## rutile TiO₂ supercell (8 formula units) with 1 Zn and 2 Sb substituting for Ti atoms, stress-free orthorhombic cell (Imm2), most stable ordering examined, axes of the rutile prototype with a ≤ b
DFT-LDA results
remark: not checked against measurements; undoped rutile TiO2 comes out much too soft; includes local shifts around the defects
average Ti polar off-centering along a: 0.000 angstrom
b component of the average Ti polar displacement: 0.000 angstrom
polar displacement parallel to c averaged over titanium sites: 0.032 angstrom

## Si–Si bond oxidation by H₂O₂ in water (SiH(GeH₃)(SiH₃)-SiH₃ cluster model of SiGe), 1 M etchant, +3 explicit H2O, multi-step oxidation
B3LYP-D4/C-PCM results
remark: this method missed its lab check
ΔG(lower → upper point) at T = 25 °C using the barrier-determining pair from ωB97M-V: 132.9 kJ/mol

## Pd₂YO₄ [I4₁/a], relaxed using the r2SCAN functional
PBEsol + Boltzmann transport with a constant mean free path results
remark: the same calculation in r2SCAN missed its lab check; the mean Hall coefficient's sign depends on the scattering that is assumed; so anisotropic that a polycrystal's value can lie far from the mean
ordinary Hall coefficient R0 at 295 K in a weak field parallel to a (negative for electron-like carriers): 6.13 ×10⁻¹⁰ m³/C
ordinary part of the weak-field Hall coefficient at 295 K for H//c (RH < 0 if electron-like): 1.49 ×10⁻¹⁰ m³/C
ordinary Hall effect (OHE) coefficient averaged over orientations at 295 K (weak field, negative for electrons): 4.58 ×10⁻¹⁰ m³/C

## elementary step cyclo[CH₂CH₂CH₂CHCH₂CH₂CHCH]* → 1,5-COD* + H* over Ir(111), cod: 1,5-cyclooctadiene
harmonic transition-state theory on r2SCAN+rVV10//rev-vdW-DF2 results
remark: the same calculation in rev-vdW-DF2 missed its lab check on barriers
log10 of the forward rate coefficient in s⁻¹ at 200 °C: 5.7
log10 of the forward rate coefficient in s⁻¹ at 300 °C: 7.1
log10 of the forward rate coefficient in s⁻¹ at 400 °C: 8.1
300 °C reverse rate constant per site at unit coverages, log10(k/s⁻¹): 5.0